DFT results

AlGaP2(112) slab (space group P-4m2, No. 115) | r2SCAN+rVV10 | surface formation energy 1.12 J/m2
TiCrN2(10-17) slab (space group R-3m, No. 166) | DFT (r2SCAN) | surface formation energy 1.90 J/m2
NbKF6(102) slab (space group P42/mcm, No. 132) | DFT (r2SCAN) | surface formation energy 0.13 J/m2
Ga5Zr3(110) slab (space group Cmcm, No. 63) | DFT (r2SCAN) | surface formation energy 1.52 J/m2
ZrY3N4(201) slab (space group Cmmm, No. 65) | DFT (r2SCAN) | surface formation energy 1.21 J/m2
PrFe4B4 (space group P42/n), (210) surface | DFT (r2SCAN) | surface formation energy 2.11 J/m2
eta2-AlCu(010) slab (space group C2/m, No. 12) | DFT (r2SCAN) | surface formation energy 1.40 J/m2
Cu2YSi2(112) slab (space group I4/mmm, No. 139) | DFT (r2SCAN) | surface formation energy 1.54 J/m2
Pt2Mo-type Ni2V(110) slab, nonmagnetic calculation | DFT (r2SCAN) | surface formation energy 2.52 J/m2
FeMn3Si4(3-1-21) slab (space group R3, No. 146) | DFT (r2SCAN) | surface formation energy 1.89 J/m2
C14 Be2V(10-13) slab | DFT (r2SCAN) | surface formation energy 2.91 J/m2
LiBaAlF6 (space group P21/c), (102) surface | DFT (r2SCAN) | surface formation energy 0.55 J/m2
Ga7Y2(10-1) slab (space group C2/m, No. 12) | DFT (r2SCAN) | surface formation energy 0.88 J/m2
Ga4HgSb4Te(11-20) slab (space group R3m, No. 160) | r2SCAN+rVV10 | surface formation energy 0.57 J/m2
half-Heusler FeNbSb(110) slab, nonmagnetic calculation | DFT (r2SCAN) | surface formation energy 2.12 J/m2
theta-CuAl2 (space group I4/mcm), (101) surface | DFT (r2SCAN) | surface formation energy 1.22 J/m2